Simulation summary

crystal  case  functional  remark  number of electrons transferred from the defect to the electrode (Bader)  net atomic charge of Nb from Bader analysis [e]
niobium on the hafnium site in an amorphous HfO2/amorphous SiO2 stack between TiN(001) electrodes with 1.7 excess oxygen atoms per nm²  2.6 Å from the electrode's outer plane at interface 1 (with the amorphous HfO2), at a site bonded to 1 N + 6 O, 8.6×10¹³ per cm²  LAK  one site in one model  -0.02  2.48